Simulation summary

Compound  Symmetry  System  Method  Remark  Specific surface energy [J/m^2]
NiAs-type MgSe  P63/mmc  (11-20) surface, 11.5 Å film  MS2  doubtful: it includes the strain energy of another functional's geometry  0.65
TaSr2O4  I4/mmm  (100) slab, slab thickness = 4.0 Å  r²SCAN+D3(BJ)-ATM  -  0.99
Ga5NPAs3  Imm2  (100) slab, slab thickness = 7.6 Å  optPBE-vdW  doubtful: it includes the strain energy of another functional's geometry  0.65
In3Ir2TiZr2  Amm2  (010) slab, slab thickness = 19.3 Å  r2SCAN  -  1.81
CsCo3O6  C2/m  (100) surface, 9.4 Å film  r2SCAN  -  0.91
Nb4Ta3  I4/mmm  (110) slab, slab thickness = 7.0 Å  HSE06  doubtful: it includes the strain energy of another functional's geometry  2.40
IrV9  C2/m  (010) slab, slab thickness = 8.4 Å  HSE06  doubtful: it includes the strain energy of another functional's geometry  2.90
SrRhGa  P4/nmm  (101) surface, 7.5 Å film  PBEsol  -  1.02
AlCo3Hf2  P6_3/mmc  (10-10) slab, slab thickness = 13.0 Å  SG4  doubtful: it includes the strain energy of another functional's geometry  2.78
Fe5Ta4Sc  P4/mmm  (110) slab, slab thickness = 8.6 Å  CHGNet 0.3.0 (machine-learned potential)  -  1.18
Al4NiCo2  R3m  (11-20) slab, slab thickness = 5.4 Å  AM05  doubtful: it includes the strain energy of another functional's geometry  2.04
Al3Ag  P4/nmm  (100) slab, slab thickness = 12.9 Å  PET-OMAD-S (machine-learned potential)  -  1.11